{"formula": "Cr2As", "sg": "P4/nmm", "case": "(001) surface, 12.4 Å film", "xc": "PBEsol+DMFT", "largest lasting moment of a d shell in the paramagnet [μB]": 2.066, "largest instantaneous moment of a d shell [μB]": 2.740}
{"formula": "Ga₉Zn₂Ca₃", "sg": "C2/m", "case": "Ba atom occupying a Ca lattice site (12-fold site), 1 out of 6", "xc": "optB88-vdW", "remark": "doubtful: it includes the strain energy of another functional's geometry", "substitution energy [eV]": 0.10}
{"formula": "Ta₅BGe₃", "sg": "P6₃/mcm", "case": "neutral Ta vacancy (8-fold site), 36-atom supercell, referenced to the pure elements", "xc": "r2SCAN", "formation energy [eV]": 0.72}
{"formula": "SnCdGe₂O₇", "sg": "Imma", "case": "neutral Sn on the Cd site, 44 atoms/cell", "xc": "DD-RSH-CAM", "computed widest gap near the Fermi level [eV]": 1.943, "computed gap between filled and empty levels [eV]": 1.792}